Computed values

hydroxylated cubic bixbyite In₂O₃(111) with 3.4 bridging OH groups per nm², reaction O-H* + Ti(NMe2)4 → O-Ti(NMe2)3* + HNMe2 (first ligand exchange), periodic surface cell, 1.78 nm² by r2SCAN+rVV10 (remark: other bonds change too) -> TS distance between the H and N atoms that become bonded 1.52 angstrom, TS distance between the Ti and O atoms that become bonded 2.00 angstrom, TS bond length of the O–H bond that is cleaved 1.08 angstrom, TS bond length of the Ti–N bond that is cleaved 2.13 angstrom, lower bound on ν‡ (imaginary mode, absolute value) 363 cm⁻¹
hydroxylated m-HfO₂(1̄11) (2.3 terminal OH nm⁻², 2.3 bridging OH nm⁻²), reaction O-SiH(NMe2)2* + H2O → O-SiH(NMe2)(OH)* + HNMe2 (co-reactant's ligand exchange; following O-H* + SiH(NMe2)3 → O-SiH(NMe2)2* + HNMe2; the grafted Si is bonded to one O of the surface), slab area 1.31 nm² per cell by r2SCAN+rVV10 -> saddle-point distance R(H···N) of the bond formed in the reaction 1.34 angstrom, saddle-point distance R(Si···O) of the bond formed in the reaction 2.89 angstrom, TS bond length of the scissile O-H bond 1.17 angstrom, TS bond length of the scissile Si-N bond 1.87 angstrom, imaginary wavenumber of the transition state (lower limit) 606 cm⁻¹